Simulation summary

| formula | space group | method | enthalpy of formation [eV atom⁻¹] |
|---|---|---|---|
| rhombohedral Cu₂InGaO₄ | R3̄m | DFT-PBEsol | -1.22 |
| monoclinic C₃H₉Br₂ISe | C2/c | DFT-r2SCAN | -0.25 |
| SrCd3Ga2 | P6/mmm | DFT-PBEsol | -0.20 |
| tetragonal Pb₂NbO₄ | I4/mmm | SCAN+rVV10 | -1.88 |
| cubic MgNbOsAl | F4̄3m | N12 | -0.31 |
| rhombohedral V₃Mo₃RhGa | R3 | DFT-r2SCAN | -0.21 |
| rhombohedral BaBi₂HfO₆ | R3 | MACE-MPA-0 (machine-learned potential) | -2.34 |
| orthorhombic Zn₂HgSSe₂ | Cmc2₁ | SevenNet-l3i5 (machine-learned potential) | -0.54 |